First-principles data

molecular N$_{2}$ at an interstitial site in a-Ga-Zn-O (Ga:Zn atomic ratio 1:1), void-adjacent site average by HISS + transition-state theory with r2SCAN prefactors (remark: a learned potential made the glass; not checked against measurements; a lower hop is often missed; one hop doesn't show how mobile it is) -> log10 of the lowest-barrier hop's rate per second (charge 0, N2 moves to another place, at 100 °C) -9.7, log10 of the lowest-barrier hop's rate per second (charge 0, N2 moves to another place, at 250 °C) -3.5, log10 of the lowest-barrier hop's rate per second (charge 0, N2 moves to another place, at 400 °C) 0.0
a-InGaZnO (In:Ga:Zn = 4:1:1), Ga atom (bonded to 4 O; 3.99 Å from the defect) at an O vacancy holding two H (charge +2; as one H on metal and a hydroxyl; the missing O was bonded to 4 In; nearest metals In at 2.1 Å, In at 2.3 Å, In at 2.5 Å, In at 2.6 Å and Ga at 3.3 Å) by DFT (r2SCAN) (remark: not checked against measurements; a learned potential made the glass; without the cell's charged background, about 0.2 eV higher per unit of positive charge; with the core hole its sign may differ) -> initial-state Ga 1s binding-energy shift (relative to its element's mean in the defect-free film) -0.05 eV, initial-state Ga 1s binding-energy shift (relative to the same atom without the defect) 0.07 eV
reaction TaCpN* + H* → TaN* + CpH* on N-terminated ε-TaN(10-11) by RPBE//rev-vdW-DF2 (remark: the saddle is only one stage's, and another may be higher; DFT didn't follow the whole path) -> activation barrier from the separately adsorbed reactants 2.98 eV
Si$_{0.5}$Ge$_{0.5}$(100)-(2×1) at 1 ML H coverage (one H on each dimer atom), band of the bend of GeH bonded to Ge and two Si (mixed with the bend of GeH bonded to three Si; 2 modes per cell) at the reacting site before the step Si-H* + MoO2Cl2 → Si-MoO2Cl* + HCl, 1.2 nm² per periodic cell by DFT (PBEsol) (remark: not checked against measurements; one random arrangement of the alloy) -> infrared intensity (per cell, field normal to the surface) 0.1 km/mol
SiHCl3 adsorbed on Ru/Si-terminated CsCl-type RuSi(110) precovered with 3.1 PF3 per nm², slab cell with a surface area of 0.97 nm² by r2SCAN+rVV10//rev-vdW-DF2 (remark: the same calculation in rev-vdW-DF2 missed its lab check on clean surfaces) -> adsorption energy (negative if bound) -0.51 eV
clean Mo(110), band of the antisymmetric C-H stretch of CH3 bonded to C (mixed with the C-H stretch of CH bonded to two C and two Mo; one mode per cell) at the reacting site after the step Pt(MeCp)Me3 → Pt(MeCp)Me2* + Me*, 1.1 nm² per periodic cell by DFT (PBEsol) (remark: not checked against measurements; other bonds also changed, which the equation doesn't show; the product may have lower forms) -> infrared intensity (per cell, field normal to the surface) 0.0 km/mol
gaseous VCl3(OEt), name: trichloro(ethoxo)vanadium by CCSD(T)//ωB97X-D3(BJ) (remark: not checked against measurements; a large triples correction) -> vertical ionization energy 8.45 eV, adiabatic ionization energy 8.15 eV, vertical electron affinity 2.50 eV, adiabatic electron affinity 3.08 eV, anion vertical detachment energy 3.57 eV
pristine Ge(100) in the p(2×2) asymmetric-dimer structure, band of the Ge-N stretch of N bonded to two C and Ge (the higher in wavenumber of 2 such; one mode per cell) at the reacting site after the step Hf(NEtMe)4 → Hf(NEtMe)3* + NEtMe*, 1.3 nm² per periodic cell by DFT (PBEsol) (remark: not checked against measurements; another conformer than in r2SCAN+rVV10; the product may have lower forms) -> infrared intensity (per cell, field normal to the surface) 4.8 km/mol
SiCl3N(C(CH3)(NCH(CH3)2))(CH(CH3)2) adsorbed on Ni/Si-terminated NiSi(010) (axes b < a < c) by RPBE//rev-vdW-DF2 (remark: the same calculation in rev-vdW-DF2 missed its lab check; a lower, chelated state may have been missed; may include a sideways shift of the top layer, which this method favours) -> formation energy (against CH4(g), NH3(g), SiH4(g), HCl(g) and H2(g)) 6.79 eV
interstitial H in amorphous In-Hf-Zn oxide (In:Hf:Zn = 3:1:2), charge -1, with H bonded to Zn at 1.53 Å, and 2.51 Å from the nearest O by DFT (r2SCAN) (remark: a learned potential made the glass; this method's wavenumbers just missed their lab check) -> highest harmonic wavenumber of H 1884 cm-1, Bader charge of H -0.38 e
zinc-blende-type GaN alloyed with Mg and Ta at cation fractions of 8.33% and 4.17%, respectively, relaxed lattice parameters and positions (zero stress), one Ga$_{42}$Mg$_{4}$Ta$_{2}$N$_{48}$ SQS, no configurational averaging by r2SCAN+rVV10 -> volume per cation site 23.12 Å³
gas-phase protolysis Ti(CH3)2Cp2 + N2H4 → Ti(NH2NH)(CH3)2Cp + CpH by PW6B95-D3(BJ)//ωB97X-D3(BJ) (remark: the same calculation in ωB97M-V missed its lab check on transition metals' reaction enthalpies) -> reaction enthalpy at 298 K 43.0 kJ/mol